PBEsol predicts that the (100) surface of Au3In (Pmmn) (9.4 Å film) has a surface energy γ of 0.85 J/m2. PBE gives the (010) monoclinic YInB2N4 surface (Cm, No. 8) (7.2 Å film) a surface energy γ of 0.02 J/m2. optB88-vdW gives the (110) surface of β-brass (CuZn) (Pm-3m, No. 221) (8.2 Å film) a surface energy γ of 1.61 J/m2. PBEsol gives the (001) α-cristobalite silicon dioxide surface (P4_12_12, No. 92) (8.7 Å film) a surface energy γ of 2.04 J/m2. When SiO2 (amorphous) is measured, the mean surface energy is 0.259 J/m² (296 K, heat of solution). PBE+U+D3 predicts that the (11-20) surface of LaCuOS (P-6m2) (8.0 Å film) has a surface energy γ of 0.46 J/m2. PBEsol predicts that the (11-20) delta-tungsten mononitride surface (5.7 Å film) has a surface energy γ of 2.02 J/m2. AM05 predicts that the (001) surface of Mo4GaS8 (F-43m) (4.8 Å film) (remark: doubtful: it includes the strain energy of another functional's geometry) has a surface energy γ of 0.55 J/m2. PBEsol gives the (110) surface of B2 NiAl (Pm-3m) (10.1 Å film) a surface energy γ of 1.82 J/m2.